Within HISS, keutschite (AgCu2AsS4) is found to have a computed largest energy gap near the Fermi level of 1.712 eV and a computed highest occupied to lowest unoccupied eigenvalue gap of 1.712 eV. A neutral In vacancy (4-fold site) in ZnIn2S4 [P63mc] (42-atom cell, from the pure elements) was studied in PET-OMat-S+D3(BJ) (machine-learned potential), where its defect formation energy equals 3.9 eV. a SrZnAsF(100) slab [#129] (film 8.1 angstroms in thickness) was studied in PBEsol, where its computed energy band gap equals 1.1 eV. Te4BiAs3Cl4 [#8] was studied in r2SCAN+D3(BJ), where its direction-averaged hole mass mh (harmonic mean) equals 0.691 m₀ and its mixing enthalpy with respect to P63mc TeAsCl and P63mc TeBiCl equals 6.576 meV per atom. A sulfur-on-arsenic substitution (next to 1 Al and 3 Ga) in Ga2AlN2As [#156] (25% S doping) was studied in mBEEF (remark: doubtful: the cells may differ in a second way, such as a distortion that only some of them made, so their differences needn't come from the stated change), where its density of states within about 0.4 eV of the Fermi energy equals 0.127 states/eV per atom. Within SOGGA, a HfTi2C2(11-20) slab [#166] (film 7.9 angstroms in thickness) is found to have a density of states within about 0.2 eV of the Fermi energy of 0.713 states/eV per atom. Within GAM, a lithium-on-silver substitution in Au3Ag [#65] (substituted fraction x = 1/8) is found to have a density of states within about 0.4 eV of the Fermi energy of 0.266 states/eV per atom. Within r2SCAN, a Nb5Mn4Ru(110) slab [#123] (film 4.3 angstroms in thickness) is found to have a net magnetic moment μ of 0.7 Bohr magnetons per atom. Sb substituting for Ge (site 1 of 2) in Al2Ge2O7 [P21/m] (1 in 8) was studied in HSE06, where its ΔE_sub equals 2.9 eV. An iron-on-indium substitution in chalcopyrite copper indium ditelluride (substituted fraction x = 1/8) was studied in PBEsol (remark: doubtful: the moment doesn't fit the electron count, so bands are partly filled on this k-mesh), where its net spin magnetic moment per cell equals 4.013 μB and its highest spin magnetic moment among all atomic sites equals 3.120 μB. Within r2SCAN+rVV10, Sb substituting for Si (site 1 of 3) in breyite (CaSiO3) [P-1] (1 in 6) is found to have a net spin magnetic moment per cell of 1 μB and a highest spin magnetic moment among all atomic sites of 0.210 μB. a strontium trisulfide(100) slab [#41] (film 13.5 angstroms in thickness) was studied in HISS, where its conduction band minimum below the vacuum level equals 2.7 eV. Within MACE-MPA-0 (machine-learned potential), the (10-10) surface of La2CrAl3 [P63/mmc] (14.8 Å film) is found to have a surface energy per unit area of 0.8 J/m². Within PBEsol, a bismuth-on-iridium substitution in Ca4IrO6 [#167] (substituted fraction x = 1/4) is found to have a net spin magnetic moment per cell of 2 μB and a highest spin magnetic moment among all atomic sites of 0.448 μB. Within r2SCAN-L, ordered Cs0.25K0.25Rb0.5CaAs [#107] is found to have a median of the energy distribution of optical transitions of 3.916 eV. a SrRuIrSi2(100) slab [#119] (film 12.5 angstroms in thickness) was studied in LDA, where its density of states within about 0.2 eV of the Fermi energy equals 0.520 states/eV per atom. A germanium-on-phosphorus substitution in CsGaP [#71] (substituted fraction x = 1/10) was studied in HSE06, where its density of states within about 0.4 eV of the Fermi energy equals 0.169 states/eV per atom. Within MACE-MPA-0 (machine-learned potential), Mn3Co2IrSi6 [C2/m] is found to have a polycrystalline transverse sound velocity of 3.165 km/s and a Debye characteristic temperature from elastic data of 477.8 K. The (11-20) surface of Mn2Co2SiGe [P-6m2] (4.0 Å film) was studied in MACE-MPA-0 (machine-learned potential), where its surface energy per unit area equals 1.6 J/m². a Pd5Zn(10-10) slab [#189] (film 12.3 angstroms in thickness) was studied in r2SCAN, where its density of states within about 0.2 eV of the Fermi energy equals 1.513 states/eV per atom. Within AM05+U, BaSrTiSnO6 [F-43m] is found to have a Debye characteristic temperature from elastic data of 565.7 K. A calcium-on-magnesium substitution (next to 2 Ag, 6 Au and 6 Mg) in Mg3Au2Ag2 [#12] (substituted fraction x = 1/12) was studied in r2SCAN, where its ΔE_sub equals 0.1 eV. Within TM, a neutral molybdenum vacancy in Nb3MoN4 [#187] (32-atom host supercell, chemical potentials taken from the elemental phases) (remark: doubtful: it includes the strain energy of another functional's geometry) is found to have a defect formation energy of 0.0 eV. CuAgAu2In2Al2Te8 [#5] was studied in optB88-vdW, where its computed energy band gap equals 0.0 eV.